## Sb at the fcc Cu Σ5 (210)[001] symmetric tilt GB, on a Cu site at a distance of 1.1 Å from the grain boundary plane, 1 solute atom per 0.86 nm² of boundary
DFT-r2SCAN results
remark: this method missed its lab check
dopant or impurity segregation energy, bulk Cu substitutional site as zero (negative if trapped): -0.57 eV